low-density a-InGaZnO4 (ρ = 4.75 g/cm³), O atom (neighbours Ga at 1.82 Å (which has 3 O), Zn at 1.94 Å (4 O), In at 2.07 Å (5 O); 2.84 Å from the defect) at an O vacancy (charge 0; the missing O was bonded to 2 In and 1 Ga; nearest metals In at 1.7 Å, Ga at 1.7 Å, In at 1.8 Å, Zn at 3.4 Å and In at 3.8 Å) | HSE06 on r2SCAN geometries (remark: such values missed their lab check; a learned potential made the glass) | quadrupole coupling C_Q of ¹⁷O: 5.07 MHz | field-gradient asymmetry η: 0.80